Simulation summary

TaNi₃Si₅ (No. 44) by LAK (remark: doubtful: it includes the strain energy of another functional's geometry) => formation energy -0.16 eV atom⁻¹
ScNbN₂ (No. 164) by LDA (remark: doubtful: it includes the strain energy of another functional's geometry) => formation energy -1.85 eV atom⁻¹
HfTi₂Fe₃Rh₃Ga₃ (No. 44) by BEEF-vdW (remark: doubtful: it includes the strain energy of another functional's geometry) => formation energy -0.60 eV atom⁻¹
In₄Al₃Sb₇ (No. 160), R3m-type order, 43% pairs of dissimilar atoms by LDA (remark: doubtful: it includes the strain energy of another functional's geometry) => formation energy -0.11 eV atom⁻¹